Simulation summary

## WCdBa$_2$O$_6$ (space group I4/m), substitutional calcium on the barium site ($\mathrm{Ca_{Ba}}$), 1 in every 6 substituted
DFT-PBEsol results
computed widest gap near the Fermi level: 3.125 eV
computed gap between filled and empty levels: 3.125 eV

## hexagonal Nb<sub>2</sub>V<sub>3</sub>Al (space group P6<sub>3</sub>/mmc, No. 194), niobium-site titanium, 1 in 12
DFT-r2SCAN results
density of states within about 0.4 eV of the Fermi level: 1.063 states/eV per atom

## tetragonal BaCdBiF (space group P4/nmm, No. 129), (100) surface, 9.3 Å film
r2SCAN+D3(BJ) results
electron affinity: 2.20 eV

## hexagonal TiZnGa (space group P-6m2, No. 187), neutral gallium-on-titanium antisite defect, 36-atom cell, from the pure elements
DFT-r2SCAN results
formation energy: 1.73 eV